Calculated properties

At the PBEsol on HSE06 geometries level, O$_{\mathrm{i}}$-Ti$_{\mathrm{Hf}}$ in baddeleyite-type HfO$_{2}$ (charge +1, spin 1/2, about C1 symmetry, nucleus: O with 1 O at 1.36 Å and 3 Hf at 2.17 to 2.75 Å, part of the defect and with the most spin) shows an isotropic hyperfine interaction with the oxygen-17 nucleus of -21.4 MHz, an A$_{dip}$(¹⁷O) (A∥ = A$_{iso}$ + 2A_dip) of -82.2 MHz and an atomic spin population (Voronoi partitioning) of 0.450 electrons.

According to DD-PBE0 on HSE06 geometries, Ga on Al's site next to Mg on Al's site in theta-Al2O3 [C2/m] (charge +1, spin 1, on the Al site with 4 O at a mean 1.77 Å and the Al site with 6 O at a mean 1.93 Å, about C1 symmetry, nucleus: O with 2 Al at 1.83 to 1.97 Å and 1 Mg at 2.10 Å, 3.18 Å from the atom with the most spin) has an isotropic hyperfine interaction with the oxygen-17 nucleus of -29.2 MHz, an A$_{dip}$(¹⁷O) (A∥ = A$_{iso}$ + 2A_dip) of -64.7 MHz, a ¹⁷O quadrupole coupling constant of -14.9 MHz and an atomic spin population (Voronoi partitioning) of 0.862 electrons.

At the r2SCAN on HSE06 geometries level, S on O's site next to Zr on Si's site in α-quartz SiO2 [P3221] (charge -1, spin 1/2, about C1 symmetry, nucleus: O with 1 Si at 1.58 Å and 1 Zr at 1.99 Å, 1.99 Å from the atom with the most spin) (remark: in a test radical the isotropic part was over 25% off the all-electron value) shows an isotropic hyperfine interaction with the oxygen-17 nucleus of -0.51 MHz and an A$_{dip}$(¹⁷O) (A∥ = A$_{iso}$ + 2A_dip) of -3.59 MHz.

At the HSE06 hybrid DFT level, a Mn$_{\mathrm{Hf}}$ center in zircon-type HfSiO$_{4}$ (charge +1, spin 2, about Cs symmetry, nucleus: O with 1 Si at 1.66 Å and 1 Hf at 2.16 Å, 2.92 Å from the atom with the most spin) (remark: the ground state is unsure) shows an isotropic hyperfine interaction with the oxygen-17 nucleus of -12.5 MHz, an A$_{dip}$(¹⁷O) (A∥ = A$_{iso}$ + 2A_dip) of -28.8 MHz, a ¹⁷O quadrupole coupling constant of -12.6 MHz, a quadrupolar asymmetry parameter η$_{Q}$ of 0.68, an atomic spin population (Voronoi partitioning) of 0.734 electrons and an integrated s spin density inside the atomic PAW sphere of 0.012 electrons.

According to DD-PBE0 on HSE06 geometries, Cu on Zn's site next to Si on Zn's site in wurtzite ZnO [P63mc] (charge +2, spin 1/2, about C1 symmetry, nucleus: O with 1 Si at 1.64 Å and 2 Zn at 2.07 to 2.09 Å, 2.51 Å from the atom with the most spin) has an isotropic hyperfine interaction with the oxygen-17 nucleus of 2.21 MHz, an A$_{dip}$(¹⁷O) (A∥ = A$_{iso}$ + 2A_dip) of -0.32 MHz, a ¹⁷O quadrupole coupling constant of -3.10 MHz and an atomic spin population (Voronoi partitioning) of -0.002 electrons.

At the HSE06 hybrid DFT level, V$_{\mathrm{O}}$-Sc$_{\mathrm{Zr}}$ in monoclinic ZrO$_{2}$ (charge 0, spin 1/2, on the O site with 3 Zr at a mean 2.09 Å, about C1 symmetry, nucleus: O with 3 Zr at 2.11 to 2.30 Å and 1 Sc at 2.22 Å, 4.44 Å from the atom with the most spin) shows an isotropic hyperfine interaction with the oxygen-17 nucleus of -7.57 MHz, an A$_{dip}$(¹⁷O) (A∥ = A$_{iso}$ + 2A_dip) of -3.69 MHz, a ¹⁷O quadrupole coupling constant of 0.94 MHz, a quadrupolar asymmetry parameter η$_{Q}$ of 0.62, an atomic spin population (Voronoi partitioning) of 0.053 electrons and an integrated s spin density inside the atomic PAW sphere of 0.001 electrons.

According to DD-PBE0 on HSE06 geometries, a Cr$_{\mathrm{Sn}}$ center in rutile SnO$_{2}$ [P4$_{2}$/mnm, No. 136] (charge +2, spin 1, about C2v symmetry, nucleus: O with 1 Cr at 1.88 Å and 2 Sn at 2.13 to 2.16 Å, 1.88 Å from the atom with the most spin, mean of 4 alike) has an isotropic hyperfine interaction with the oxygen-17 nucleus of 1.67 MHz, an A$_{dip}$(¹⁷O) (A∥ = A$_{iso}$ + 2A_dip) of -2.18 MHz and an atomic spin population (Voronoi partitioning) of -0.017 electrons.

According to r2SCAN on HSE06 geometries, Ir on Ti's site in rutile TiO2 [P42/mnm] (charge +2, spin 3/2, about D2h symmetry, nucleus: O with 1 Ir at 1.94 Å and 2 Ti at 2.01 to 2.02 Å, 1.94 Å from the atom with the most spin, mean of 2 alike) (remark: in a test radical the isotropic part was over 25% off the all-electron value) has an isotropic hyperfine interaction with the oxygen-17 nucleus of -3.58 MHz and an A$_{dip}$(¹⁷O) (A∥ = A$_{iso}$ + 2A_dip) of -3.18 MHz.